DFT results

Q: What does r2SCAN+rVV10 give for La4SbTe2S [P2/m, #10]?
A: The imaginary part of the dielectric constant due to interband transitions at 0.5 eV is 45, the imaginary part of the dielectric constant due to interband transitions at 0.75 eV is 23, the imaginary part of the dielectric constant due to interband transitions at 1 eV is 11, the imaginary part of the dielectric constant due to interband transitions at 1.25 eV is 5.1, the imaginary part of the dielectric constant due to interband transitions at 1.5 eV is 3.2 and the imaginary part of the dielectric constant due to interband transitions at 2 eV is 3.6.

Q: What does HSE06 hybrid DFT give for Eu3GaP3 [Cmce]?
A: The calculated Eg (one spin channel) is 1.29 eV.